theta-Al2O3, aluminum vacancy paired with an oxygen vacancy, charge +1, spin 1, on the Al site with 4 O at a mean 1.77 Å and the O site with 3 Al at a mean 1.83 Å, about C1 symmetry; hybrid DFT (HSE06); spin population summed over all Al atoms -0.03 electrons; spin population summed over all O atoms 2.03 electrons
w-AlN, aluminum vacancy paired with a nitrogen vacancy, charge state +3, total spin 3/2, point group approx. Cs; DD-PBE0 on HSE06 geometries (remark: a state with opposed spins is lower; the ground state is unsure); spin population summed over all Al atoms 0.04 electrons; spin population summed over all N atoms 2.96 electrons